## InO₃Sc (R32)
DFT (PBE) results
unit-cell parameter a: 5.465 Å
cell parameter along the c axis: 14.66 Å

## zinc-blende cadmium telluride (F4̄3m)
DFT (PBE) results
unit-cell parameter a: 6.619 Å
mass density: 5.497 g/cm3
mean nearest-neighbor separation: 2.866 Å
Cd–neighbour distance averaged over the 4 closest atoms: 2.866 Å
observed: a = 6.481 Å (cubic), density = 5.86 g/cm³ (300 K)

## Ca₂F₆Sr (I4/mmm)
DFT (PBEsol) results
unit-cell parameter a: 3.910 Å
cell parameter along the c axis: 16.69 Å
mass density: 3.666 g/cm3
mean nearest-neighbor separation: 2.382 Å
smallest interatomic separation: 2.370 Å

## delafossite copper aluminum oxide (R3̄m), Zn on the Al site, under +0.8% of biaxial strain in the (0001) plane, 1 in 7
DFT (PBEsol) results
unit-cell parameter a: 2.874 Å
cell parameter along the c axis: 16.91 Å
mean distance between the dopant and its 6 nearest neighbours: 2.057 Å
relative change in volume per atom: 0.143 %